- SrF2(111), reaction Sr* + F* + H(Me2amd)(g) → Sr(Me2amd)* + HF(g) (Me2amd = N,N'-dimethylacetamidinate) at a top Sr atom (originally bonded to 7 F), 1.29 nm² cell: HSE06-D3(BJ)//r2SCAN+rVV10 (remark: not checked against measurements) reaction energy of the ligand uptake step 1.21 eV